Computed values

## amorphous In-Zn oxide (In:Zn = 5:1), Zn atom (bonded to 4 O at 1.87 to 2.20 Å), defect-free, quenched sample 6
r2SCAN with semicore states results
remark: such values missed their lab check; a learned potential made the glass
quadrupole coupling C_Q of ⁶⁷Zn: 39.1 MHz

## lone S ad-atom directly on NiAl(110), with no layer in between
r2SCAN+rVV10 results
distance to the nearest Ni atom (at the easiest hop's saddle): 2.16 Å
height above the clean surface's outermost atom (at the easiest hop's saddle): 1.61 Å
Bader charge (at the easiest hop's saddle): -1.11 e
magnitude of its Hirshfeld spin moment (at the easiest hop's saddle): 0.00 μB

## AlEt3 adsorbed on bare monoclinic HfO2(001), coverage 0.95 per nm², intact
RPBE-D3//r2SCAN+rVV10 results
remark: not checked against measurements; counts from the monomer, though the vapour can be largely dimers; the surface is metastable, as it has a lower form; at best metastable, as a reacted form is lower in r2SCAN+rVV10
adsorption energy (negative if bound): -2.04 eV

## amorphous oxide with a metal composition of In:Ga:Zn = 1:3:2, Ga atom (with a share of the trapped electrons; neighbours O at 1.86, 1.87 and 1.92 Å; nearest metal Zn at 2.62 Å; 1.54 Å from the defect) at an O vacancy (charge 0; the missing O was bonded to 2 Ga and 1 Zn; nearest metals Ga at 1.5 Å, Ga at 1.5 Å, Zn at 2.0 Å, Ga at 2.9 Å and Zn at 3.5 Å)
HSE06 ΔSCF on r2SCAN geometries results
remark: not checked against measurements; a learned potential made the glass
core-level Ga 2p binding-energy shift (relative to its element's mean in the defect-free film): 0.11 eV

## slab model of the monoclinic ZrO₂ (-111) surface (P21/c, free-standing, 6 cation layers), bare, doped with 2 In for Zr and 1 O vacancy per 44 Å² cell, dopants in the middle layers
r2SCAN+rVV10 results
remark: not checked against measurements; the k-mesh can miss a band edge
ionisation energy (face with the higher vacuum level): 6.84 eV
ionisation energy (face with the lower vacuum level): 6.72 eV
electron affinity (face with the higher vacuum level): 3.53 eV
electron affinity (face with the lower vacuum level): 3.41 eV
calculated band gap (counting any surface states): 3.31 eV

## Si₂N₂O (disilicon dinitride oxide) (space group Cmc2₁, orthorhombic), Sb in an interstitial position, in the lowest form on its migration path
DD-r2SCAN results
remark: a rival form or path lies close; not checked against measurements
lowest principal value of the elastic dipole (positive if it expands the crystal) (charge -1, Fermi level at the valence band top): 9.5 eV
middle principal value of the elastic dipole (positive if it expands the crystal) (charge -1, Fermi level at the valence band top): 13.2 eV
highest principal value of the elastic dipole (positive if it expands the crystal) (charge -1, Fermi level at the valence band top): 38.8 eV

## H-terminated 4H-SiC(0001) (one H per top Si) with 12.2 H per nm² replaced by I, 0.98 nm² cell
r2SCAN+rVV10 results
remark: a rebuilt layer, which a real surface needn't reach; on the hexagonally stacked one of this polytype's two terraces
mean Bader charge before the modification (lifted surface Si bonded to 3 I of the added atoms): 2.87 e
mean Bader charge after the modification (lifted surface Si bonded to 3 I of the added atoms): 0.44 e

## Si(111) with an on-top H monolayer (one per top Si) plus an additional 0.9 HF per nm², recoil ejection of H from the surface, kick along the outward normal to the H atom, which has 1 H-Si bond to the surface and lies 0.69 Å below the highest atom, 1.15 nm² cell at 0 K, one trajectory after a recoil of 3.647 eV
r2SCAN molecular dynamics results
kinetic energy of the H along the normal (at 2.15 fs): 2.58 eV
kinetic energy of the H along the normal (at 4.97 fs): 1.17 eV
kinetic energy of the H along the normal (at 9.24 fs): 0.50 eV
kinetic energy of the H along the normal (at 15.44 fs): 0.24 eV
kinetic energy of the H along the normal (at 23.7 fs): 0.15 eV
kinetic energy of the H along the normal (at 34.2 fs): 0.11 eV

## Ir(acac)3* → Ir(acac)2* + acac* on Si-precovered Ir(111) (7.4 Si/nm²), 1.61 nm² cell, acac: acetylacetonate
optB88-vdW//rev-vdW-DF2 results
remark: the same calculation in rev-vdW-DF2 missed its lab check on clean surfaces' barriers; DFT didn't follow the whole path
activation barrier from the adsorbed reactant: 1.38 eV
energy of the transition state relative to the gas-phase reactant: -0.93 eV

## intermediate of the gas-phase ligand exchange BBr3 + Al(N(CH3)2)3 → BBr2N(CH3)2 + Al(N(CH3)2)2Br, singlet, with both the old and the new bonds
r2SCAN-D4//ωB97X-D3(BJ) results
remark: not checked against measurements
enthalpy at 298 K relative to the separated reactants: -168.2 kJ/mol

## hydroxylated wurtzite ZnO(0001) surface with 5.6 OH per nm² in bridge sites, surface O atom (bonded to H and Zn, and to Sn of the adsorbate; donating an H bond to O; 0.6 Å above the adsorbate-free surface's top heavy atom) beside the adsorbed product of the step O-H* + SnMe(NMe2)3 → O-SnMe(NMe2)2* + HNMe2, coverage 0.92 per nm²
r2SCAN ΔSCF on r2SCAN+rVV10 geometries results
remark: its lab check passed, but had no case like this; the slab has an unscreened polarization field; the slab's own field lowers the top's lines by roughly 0.2 eV against the substrate's; the product may have lower forms
core-level O 1s binding energy (from the vacuum level of the adsorbate-free surface, calibrated to one measured line): 534.45 eV
core-level O 1s binding-energy shift (relative to the substrate's own line): 1.17 eV
initial-state part of the O 1s shift (relative to the substrate's own line): 0.28 eV

## P-substituted Si dangling-bond center (two C and one N back-bond neighbors) near the interface of nitrided SiO₂ with the (11-20) face of 4H-SiC, 0.7 Å into the 4H-SiC from interface 2
HSE results
remark: one site in one model
net spin moment (charge state +1): 1 μB
length of the P atom's shortest bond, to N (charge state +1): 1.684 Å
intrinsic atomic orbital (IAO) charge of the P atom (charge state +1): 1.10 e
largest Hirshfeld spin of one atom, on P (charge state +1): 0.52 μB

## diffusion of the pair of substitutional P and a vacancy on Si sites along the (103)[010] symmetric tilt grain boundary in C11b MoSi2
GGA-PBEsol results
remark: not checked against measurements
segregation energy from the same defect in bulk MoSi2 (negative if bound): -1.39 eV

## cubic diamond (carbon), substitutional Au, charge +2, spin 1/2, about C3v symmetry
HSE results
net spin on all the Au atoms: 0.16 electrons
net spin on all the C atoms: 0.84 electrons

## wurtzite AlN co-doped with 25% Mg and 25% Hf on the cation sublattice, with the dopants filling adjacent basal planes one after another, stress-free, Al24Mg12Hf12N48 cell
r²SCAN results
static permittivity perpendicular to c (at fixed strain): 9.43
static permittivity along c (at fixed strain): 10.40

## Si₀.₅Ge₀.₅(100)-p(2×2) buckled-dimer surface, no adsorbates, etch step (*Ge)2(*SiCl)GeCl → the surface without it + GeCl2(g) (GeCl2 leaving, with its neighbour's Cl; once the site has reacted with 1 Cl2), 1.22 nm² cell
rev-vdW-DF2//r2SCAN+rVV10 results
remark: r2SCAN+rVV10 missed its lab check on barriers; for the first to leave a perfect terrace; one random arrangement of the alloy; the products lie above the transition state; the saddle covers only part of the step; the saddle may be that of another motion
activation barrier: 2.27 eV
overall barrier (largest rise from any state to a later one, desorption included): 3.99 eV

## amorphous In2O3, O atom (bonded to 3 In; 2.05 Å from the defect) at interstitial H (charge +1; as a hydroxyl; nearest metals In at 2.6 Å, In at 2.7 Å, In at 3.1 Å, In at 3.3 Å and In at 3.4 Å)
LAK on r2SCAN geometries results
remark: such values missed their lab check; a learned potential made the glass; includes a lasting rearrangement of the glass
quadrupole coupling C_Q of ¹⁷O: 3.81 MHz

## gaseous LaH(NMe2)2⁺, doublet, cation of: bis(dimethylamido)hydridolanthanum
ωB97X-D3(BJ) results
Hirshfeld charge on the La atom: 1.00 e
Hirshfeld charge on the lone H on the central La: -0.26 e
least positive Hirshfeld charge on one dimethylamido ligand: -0.09 e
most positive Hirshfeld charge on one dimethylamido ligand: 0.34 e
Hirshfeld spin population on the La atom: -0.01
Hirshfeld spin population on the lone H on the central La: 0.00

## [Cr(C₆H₄O₂)(OH)(H₂O)₃]⁰(aq), octahedral, quartet, ligand bound by 2 phenolic O; ligand, in any protonation state: catecholate
B3LYP-D4/C-PCM with no outer waters results
O-H bond length of the most positive H: 0.972 Å
zero-point energy: 457.4 kJ/mol
coordination number of Cr: 6

## decomposition of SiH₂Cl₂* to SiHCl₂* + H* over silicon-terminated CoSi₂(111) with preadsorbed cobalt (5.4 atoms/nm²), 1.12 nm² cell
harmonic transition-state theory on optB88-vdW//rev-vdW-DF2 results
remark: the same calculation in rev-vdW-DF2 missed its lab check on clean surfaces' barriers; an adsorbed state may be short-lived; it may split as it lands
log10 of the forward rate constant in s⁻¹ (200 °C): 12.2
log10 of the forward rate constant in s⁻¹ (300 °C): 12.4
log10 of the forward rate constant in s⁻¹ (400 °C): 12.5

## amorphous Si₃N₄ bearing fluorine and NH in a rearranged geometry, one impact of a neutral 25 eV H atom, incident along the normal, aimed at a point 0.1 Å from the highest Si atom, on a line that passes 0.69 Å from F 0.6 Å above the top and 0.10 Å from Si 0.8 Å below the top, slab at 0 K, at the moment of the greatest force on the projectile
r²SCAN results
remark: not checked against measurements; one trajectory, not a mean; a learned potential made the glass
potential energy (relative to the slab at rest and the projectile far away): 19.51 eV

## the aqueous equilibrium [Zr(OH)2(H2O)6]²⁺ + C2H5NO2 ⇌ [Zr(C2H4NO2)(OH)(H2O)4]²⁺ + 3 H2O, ligand, in any protonation state: acetohydroxamate
ωB97M-V/SMD//B3LYP-D4 with no outer waters results
remark: not checked against measurements, and ωB97M-V/SMD's mean absolute error on binding constants is 9.3 log units
log10 of the equilibrium constant at 25 °C: 12.4
standard Gibbs energy of reaction at 25 °C: -70.6 kJ/mol

## an Al vacancy near the interface of Al2O3 on Al0.25Ga0.75N(0001), 6.0 Å into the Al0.25Ga0.75N from interface 1, the Ga face, (0001), of Al0.25Ga0.75N against Al2O3, at a site bonded to 4 N
HSE results
remark: one site in one model; this method missed its lab check
isotropic N-14 hyperfine coupling of the atom with the most spin (charge state -1): 19.3 MHz

## the reaction Al(CH3)2Cl* → Al(CH3)2* + Cl* on Al-terminated Al3Ta(110) precovered with 3.6 N(CH3)2 per nm², 1.4 nm² cell
r2SCAN+rVV10//rev-vdW-DF2 results
remark: the same calculation in rev-vdW-DF2 missed its lab check on clean surfaces' barriers; the layer rearranges into a higher form than its reference, and a lower one may exist; the clean surface's value is doubtful
energy of the transition state less that on the clean surface, both relative to the gas: 0.81 eV